Computed values

When SrFeO$_{6}$I (P312, no. 149) is calculated with HSE06 (remark: not the ground state), the cell parameter a is 5.192 Å, the lattice parameter c is 5.361 Å, the D$_{calc}$ is 4.860 g/cm³, the mean nearest-neighbour (NN) spacing is 1.963 Å and the shortest interatomic contact is 1.873 Å. When Ni substituting for Rh in RhIrAl4 (P4/mmm) (1 in 4) is calculated with r²SCAN, the cell parameter a is 4.247 Å, the lattice parameter c is 5.531 Å, the average of the 10 shortest interatomic distances from the doping site is 2.554 Å and the ΔV$_{atom}$/V$_{atom}$ is -0.976 %.